1. luzonite AlGa<sub>3</sub>As<sub>4</sub> [P-43m, no. 215], Au in an interstitial position, chemically ordered alloy: DD-RSH-CAM distance from the Au atom to its nearest neighbour, As (charge +1) 2.53 Å, distance from the Au atom to its nearest neighbour, As (charge -1) 2.42 Å